Computed values

Task: estimate the B3LYP result for Cu$_2$GeSSe$_2$ (No. 36) (+2.4% (010) biaxial strain, out-of-plane dimension fixed).
Answer: theoretical smallest direct gap 1.016 eV

Q: What does optPBE-vdW give for Ag$_2$AlF$_5$ (No. 71)?
A: The theoretical smallest direct gap is 1.648 eV.

Task: estimate the evGW0@PBEsol result for Cu$_2$Sc$_2$SO$_3$ (No. 8).
Answer: theoretical smallest direct gap 2.866 eV

Q: What does HSE06 give for ordered SnS$_{0.5}$Se$_{1.5}$ (No. 5)?
A: The theoretical smallest direct gap is 2.365 eV.

Task: estimate the HSE06 result for Al$_6$Sn$_5$ (No. 167).
Answer: theoretical smallest direct gap 0.891 eV and harmonic mean of the directional hole effective masses 0.097 mₑ

Q: What does HSE06 give for B$_3$As$_2$Sb (No. 115) (lattice parameters set to B$_3$P$_2$Sb values)?
A: The theoretical smallest direct gap is 1.153 eV.

Task: estimate the PBEsol result for 8H-silicon carbide (ε$_{biax}$ = -0.5% in the (0001) plane).
Answer: theoretical smallest direct gap 2.737 eV
In the lab, unstrained SiC (cubic, F-43m) shows a smallest direct gap of 6.0 eV (300 K).

Task: estimate the r²SCAN+D4 result for MgCdZnO$_3$ (No. 164) ([0001] axis strained uniaxially by -3%).
Answer: theoretical smallest direct gap 1.874 eV

Task: estimate the HSE06 result for hexagonal Rb2Ga2SiGe (P-6m2, No. 187) (+3% isotropic strain within the (0001) plane).
Answer: theoretical smallest direct gap 0.413 eV, strain-induced change in total energy 19.51 meV/atom and mean biaxial stress (tension positive) 3.230 GPa

Q: What does HSE06 give for CsSrBiBr$_6$ (No. 149)?
A: The theoretical smallest direct gap is 4.501 eV.

Task: estimate the HISS+SOC result for BiSbOS2 (P4/nmm).
Answer: theoretical smallest direct gap 0.471 eV

Task: estimate the HSE06 result for HgHfF$_6$ (No. 148).
Answer: theoretical smallest direct gap 6.503 eV, Hill-averaged shear modulus G$_H$ 10.93 GPa, Young's modulus (Voigt–Reuss–Hill average) 25.57 GPa, elastic constant C$_{11}$ 26.33 GPa, elastic constant C$_{12}$ -2.01 GPa and elastic constant C$_{13}$ 11.50 GPa